First-principles data

near-interfacial oxygen vacancy in the SiO2/Ge(001) system, 4.0 Å into the amorphous SiO2 from interface 2, at a site bonded to 2 Si, Fermi level at the VBM of Ge, against O2 molecules by HISS (remark: one site in one model; not checked against measurements) => E_f (q = 0) 5.69 eV
α-quartz silicon dioxide, substitutional Al impurity at the Si site neighboring a substitutional Sn impurity at the Si site (Al_Si–Sn_Si), μ_tot(q = 0) = 1 μB, μ_tot(q = -1) = 0 μB by DD-r2SCAN + one-dimensional multiphonon theory with HSE06 coupling (remark: the pair isn't bound at some charges; from an extrapolated curve; depends on where the coupling is taken; such values missed their lab check badly, and real capture can be far faster) => direct multiphonon hole capture cross-section at 300 K, charge state -1 8.9e-18 cm²
2H-MoS2 (P63/mmc) with V on 3.12% of the Mo sites (5.8×10²⁰ cm⁻³), bulk layered crystal, periodic array of neutral dopants, at the undoped r2SCAN+rVV10 lattice by r2SCAN on r2SCAN+rVV10 geometries (remark: the same calculation in HSE06 missed its lab check) => SOC-induced change in optical effective mass (undoped host, rigid bands, same hole concentration) 0.0 %
(100) face of silicon, 2×1 reconstructed and covered with one hydrogen per dimer atom, after gaining 2.5 HF units per square nanometer, recoil ejection of F from the surface, 1.18 nm² slab at 0 K, outermost F launched along the outward normal, 1 bond to substrate Si by r2SCAN molecular dynamics (remark: not checked against measurements) => estimated outward kinetic energy E_k retained by F3Si after ejection by a recoil of 6.29 eV 0.73 eV, est. post-escape outward K.E. of F (recoil energy 9.603 eV) 0.83 eV
beta-gallia in C2/m, substitutional Ca impurity at the Ga site neighboring the O vacancy (Ca_Ga–V_O), charge -1, on the O site with 3 Ga at 1.84 to 1.94 Å and the Ga site with 6 O at 1.94 to 2.07 Å, atom: Ca with 5 O at 2.20 to 2.29 Å, part of the defect by r2SCAN ΔSCF (remark: such values missed their lab check, which had only other elements) => Ca 2p core-level binding energy shift relative to substitutional Ca on the Ga site in charge state -1 0.59 eV, initial-state term of ΔE_B(Ca 2p) (reference: Ca on the Ga site, defect charge -1) 0.83 eV, final-state relaxation contribution to the Ca 2p BE shift (reference: Ca on the Ga sublattice at charge -1) -0.24 eV
WF6 on F-passivated α-Al2O3(1-102) with 8.2 terminal and 8.2 bridging F per nm², associative (non-dissociative) adsorption at 0.82 nm⁻² by ωB97M-V//r2SCAN+rVV10 (remark: not checked against measurements; the surface is metastable, as it has a lower form; a bond of the surface opens) => adsorption energy (negative if bound) -0.96 eV
Ge(111), with one H on each top Ge atom, etch step (*Ge)3GeCl + HCl(g) → (*Ge)2GeCl2 + *GeH (HCl breaking the Ge-Ge back bond), 1.25 nm² cell by rev-vdW-DF2//r2SCAN+rVV10 (remark: not checked against measurements) => binding energy of the reactant to the surface (negative if bound) -0.23 eV, reaction energy ΔE_r (product relative to isolated reactants) 0.48 eV
H-covered 4H-SiC(0001) face (H:Si = 1:1 in the top layer) after 3.1 H per nm² are replaced by I, reaction H(surface) + 1/2 I2(g) → I(surface) + 1/2 H2(g), 0.98 nm^2 surface supercell by r2SCAN+rVV10 (remark: this method missed its lab check on metals; on the hexagonally stacked one of this polytype's two terraces) => average reaction energy from zero to this coverage -0.90 eV
HfO2(-111) (monoclinic, hydroxylated, terminal OH 2.3/nm², bridging OH 2.3/nm²), band of the antisymmetric Hf-O stretch of O bonded to two Hf (mixed with the bend of OH bonded to two Hf; one mode per cell) at the reacting site after the step O-H* + HfCp2Cl2 → O-Hf(C5H5)2Cl* + HCl, supercell cross-section 1.3 nm² by rev-vdW-DF2 (remark: not checked against measurements; the product may have lower forms) => IR intensity per cell with the field normal to the surface 160 km/mol
Mn diffusion along the coincidence interface of Cu(111) with O-terminated α-Al2O3(0001), matched at 13:4 surface cells, rotated by 13.9°, Al2O3 strained by -4.2% and -4.2% by DFT-PBEsol (remark: the same calculation in r2SCAN missed its lab check; an idealized interface; metastable, as the host can rebuild around the defect) => diffusion barrier of the Mn_CuV_Cu pair along [-101] 1.14 eV, diffusion barrier of the Mn_CuV_Cu pair along [1-21] 1.14 eV
bare InN(11-20) surface, reaction AlCl3(g) → AlCl2* + Cl* (dissociative adsorption; AlCl2 goes to the In atom and Cl to the N atom) at two bonded surface atoms (bare In and bare N), periodic surface cell, 1.40 nm² by r2SCAN+rVV10 => Bader net atomic charge on the reacting N atom, transition state -1.04 e, Bader net atomic charge on the reacting In atom, transition state 1.04 e, Bader net atomic charge on the reacting Al atom, transition state 2.41 e, Bader net atomic charge on the reacting Cl atom, transition state -0.26 e
rutile stannic oxide, substitutional Cd impurity at the Sn site (Cd_Sn), charge -1, spin 1/2, about C2h symmetry, nucleus: O with 2 Sn at 2.01 Å and 1 Cd at 2.16 Å, 3.05 Å from the atom with the most spin, mean of 2 alike by hybrid DFT (HSE06) => local p-channel spin population (PAW-sphere projection) 0.080 electrons
CdTe (cadmium telluride), Cd vacancy (V_Cd), μ_tot(q = 0) = 0 μB, μ_tot(q = -1) = 1 μB by DFT (r2SCAN) (remark: the spin is unsure; one charge is never the lowest (negative U); one vibration describes it poorly; such barriers missed their lab check, and real ones can be far lower) => classical electron capture barrier at charge 0 from the configuration coordinate diagram 0.09 eV
amorphous oxide of In and Ga in the atomic ratio 1:2, O atom (bonded to 2 In and 2 Ga; 3.04 Å from the defect) at an O vacancy holding two H (charge +2; as one H on metal and a hydroxyl; the missing O was bonded to 3 Ga; nearest metals Ga at 1.8 Å, Ga at 2.3 Å, Ga at 2.7 Å, Ga at 3.0 Å and Ga at 3.0 Å) by DFT (r2SCAN) (remark: such values missed their lab check; a learned potential made the glass) => oxygen-17 quadrupolar coupling C_Q 3.85 MHz, asymmetry parameter of the nuclear quadrupole interaction 0.49
yttrium impurity at the CSL Σ9 (221)[1-10] symmetric tilt boundary in fcc copper, replacing Cu at the most compressed boundary site, coverage of one solute atom per 0.77 nm² by DFT (r2SCAN) (remark: this method missed its lab check) => segregation energy from substitutional solution in bulk copper (negative when the solute is bound) -0.46 eV
a-InGaZnO (In:Ga:Zn = 3:1:1), Ga atom (neighbours O at 1.80, 1.82, 1.84 and 1.85 Å; nearest metal In at 3.03 Å), pristine, quenched model 5 by DFT (r2SCAN) (remark: not checked against measurements; a learned potential made the glass) => initial-state Ga 1s core-level binding energy shift relative to the Ga average in the defect-free film -0.09 eV
zinc-blende Si0.5Ge0.5, substitutional P impurity at the Ge site neighboring the Ge vacancy (P_Ge–V_Ge), atomically ordered alloy, net magnetization 0 μB/cell (q = +1), 1 μB/cell (q = 0), metastable structure at q = 0 by DD-r2SCAN (remark: the same atoms are lower as another defect) => charge-state transition level (+1/0) referenced to the VBM 0.12 eV, charge-state transition level (+1/0) under the CBM 0.98 eV
rock-salt tantalum monocarbide in Fm-3m, substitutional Pd impurity at the Ta site (Pd_Ta) by DFT-PBEsol (remark: not checked against measurements) => change in defect formation energy at -1.5% volumetric strain under hydrostatic deformation 30 meV, change in defect formation energy at +1.5% volumetric strain under hydrostatic deformation -35 meV, ΔE_f at -2% biaxial strain in the (001) plane -24 meV, ΔE_f at +2% biaxial strain in the (001) plane -140 meV, ΔE^f (σ ∥ [100], ε = -1%) 4 meV, ΔE^f (σ ∥ [100], ε = +1%) -30 meV
amorphous oxide of Ga and Zn in the atomic ratio 1:2, Ga atom (bonded to 4 O; 3.55 Å from the defect) at an O vacancy holding two H (charge +2; as one H on metal and a hydroxyl; the missing O was bonded to 1 Ga and 3 Zn; nearest metals Zn at 1.7 Å, Zn at 2.0 Å, Zn at 2.9 Å, Ga at 3.0 Å and Zn at 3.1 Å) by LAK on r2SCAN geometries (remark: such values missed their lab check; a learned potential made the glass; includes a lasting rearrangement of the glass; the sign means little, as η is near 1) => ⁷¹Ga quadrupolar coupling constant C_Q 8.5 MHz
the reaction MoO2Br2* → MoOBr2* + O* on Mo(110) precovered with 10.7 CO per nm², 1.12 nm² cell by RPBE//rev-vdW-DF2 (remark: it may split as it lands; the saddle has no imaginary mode on a rigid slab; further bonds break past the saddle; the reactant is unbound in this method, so this means little) => transition-state energy relative to the adsorbed reactant 0.63 eV
orthorhombic TiSi2 (titanium disilicide) in Cmcm, bound Br–vacancy pair, with the vacancy on the Si site,, lowest-energy Si site by PBEsol on rescaled r2SCAN geometries (remark: not checked against measurements; the lowest interstitial has a host atom off its site, which may take a high barrier to reach; includes the vacancy's move to another kind of site) => common logarithm of the vacancy content per matrix atom that puts half of the Br in Br–vacancy complexes at 100 °C -73.4, common logarithm of the vacancy content per matrix atom that puts half of the Br in Br–vacancy complexes at 400 °C -40.7, common logarithm of the vacancy content per matrix atom that puts half of the Br in Br–vacancy complexes at 800 °C -25.6
amorphous In-Zn oxide (In:Zn = 2:1), In atom (bonded to 5 O; to 6 O without the defect; 2.31 Å from the defect) at an O vacancy (charge +2; the missing O was bonded to 3 In and 1 Zn; nearest metals In at 2.3 Å, In at 2.5 Å, In at 2.6 Å, In at 2.8 Å and Zn at 2.9 Å) by LAK on r2SCAN geometries (remark: such values missed their lab check, which had only other elements; a learned potential made the glass; includes a lasting rearrangement of the glass) => ¹¹⁵In NMR quadrupolar coupling parameter C_Q -147 MHz
β-ZrF4 (-111) facet, ligand transfer F* + Al(C2H5)3 → C2H5* + AlF(C2H5)2, which hands C2H5 to a top Zr atom (originally bonded to 6 F), 1.80 nm^2 surface supercell by r2SCAN+rVV10 => product-state length of the new C-Zr bond 2.17 Å
oxidation of the Ge–Si bond in GeH(OH)2-SiH3 (a cluster model of SiGe) by aqueous H2O2 in the presence of HF, microsolvated by 3 additional waters, 1 M etchant with its components preassociated, oxidation via a stepwise route by LC-ωPBE-D3(BJ)/SMD//B3LYP-D4 (remark: this method missed its lab check) => Gibbs energy of the fourth intermediate relative to the separated reactants (with the bond broken and nothing in its place, 25 °C) 36.1 kJ/mol, Gibbs energy of the fifth transition state relative to the separated reactants (Ge-O forms, O-O breaks and 3 H transfers, 25 °C) 114.1 kJ/mol, G(product complex) − G(separated reactants) at 25 °C -439.3 kJ mol⁻¹
Cl at the Σ3 (112)[1-10] symmetric tilt grain boundary (coherent twin) in bcc W, substituting for W, 8.13 solute atoms per nm² by LAK + Landauer transport (remark: the same calculation in r2SCAN missed its lab check on pure metals' clean boundaries; the solute changed the boundary's structure; may not be converged) => ΔRA relative to the clean boundary 1.26 fΩ m², resistance-area product 2.37 fΩ m², mean electron reflection probability 63.4 %, Landauer conductance per unit area 0.2680 ×10¹⁵ S/m²
silver (111) surface, bare before adsorption, with 4.6 × 10¹⁴ H atoms/cm² adsorbed, 0.86 nm^2 surface supercell by rev-vdW-DF2//r2SCAN+rVV10 (remark: r2SCAN+rVV10 missed its lab check on level shifts) => φ 4.86 eV, work function shift with respect to the unmodified surface 0.12 eV
polar Pca2₁ HfO2 with cation-site fractions of 12.5% Al and 6.25% W, unstressed, a single quasi-random Hf26Al4W2O64 supercell, uniform P reversal in which polar and spacer layers trade places by HSE06 on r2SCAN+rVV10 geometries => calculated E_gap (at the transition state) 4.04 eV
tetragonal TiAl (titanium aluminide) in P4/mmm, L1_0 structure under [001] compression, free to relax in all other stress components by DFT (r2SCAN) => separation r(Ti–Ti) of the neighboring atoms pulled apart most under compression to 0% strain 2.811 Å, separation r(Ti–Ti) of the neighboring atoms pulled apart most under compression to 0.8% strain 2.818 Å, separation r(Ti–Ti) of the neighboring atoms pulled apart most under compression to 2% strain 2.829 Å, separation r(Ti–Ti) of the neighboring atoms pulled apart most under compression to 4% strain 2.850 Å, separation r(Ti–Ti) of the neighboring atoms pulled apart most under compression to 6% strain 2.873 Å, separation r(Ti–Ti) of the neighboring atoms pulled apart most under compression to 8% strain 2.898 Å
Al(CH3)2 adsorbed on (110)-oriented NiAl with Al/Ni termination after predeposition of 22.4 Ni atoms/nm², cell cross-section 0.94 nm^2 by optB88-vdW//rev-vdW-DF2 (remark: the same calculation in rev-vdW-DF2 missed its lab check on clean surfaces; an adsorbed state may be short-lived) => formation energy w.r.t. Al(s) + CH4(g) + H2(g) -0.71 eV, change in adsorption energy relative to the clean surface (positive = weaker binding) -0.78 eV
AlN (aluminum nitride), substitutional Ga impurity at the Al site neighboring the Al vacancy (Ga_Al–V_Al), net spin moment: 1 μB for charge -2, 0 μB for charge -3, metastable defect configuration for charge -2 by HISS (remark: such barriers missed their lab check, and real ones can be far lower) => classical electron capture barrier at charge -2 from the configuration coordinate diagram 1.61 eV, Marcus-theory energy barrier to electron capture, initial charge -2 1.62 eV, nonradiative hole capture barrier in the Marcus approximation, charge state -3 before capture 1.75 eV
β-silicon nitride in P63/m, Ir at an interstitial site (Ir_i), charge +1, spin 1, about S6 symmetry, nucleus: Si with 4 N at 1.71 to 1.76 Å, 2.81 Å from the atom with the most spin, mean of 6 alike by hybrid DFT (HSE06) (remark: the isotropic part lacks core polarization) => ²⁹Si principal hyperfine coupling constant (smallest in magnitude) -0.37 MHz, ²⁹Si A-tensor principal component of second-largest magnitude 1.14 MHz, ²⁹Si principal hyperfine coupling constant of largest magnitude 1.18 MHz
GaN(0001) (0.75 ML OH + 0.25 ML H2O, occupying all Ga top sites), etch step *Ga + *OH + HBr(g) → *Ga-Br + H2O(g) (HBr turning OH into H2O), 1.05 nm^2 surface supercell by r2SCAN+rVV10 (remark: not checked against measurements; a better way to the gas may need less; other bonds change too; the polar slab has an unscreened field; the surface is metastable, as it has a lower form) => product desorption energy 0.27 eV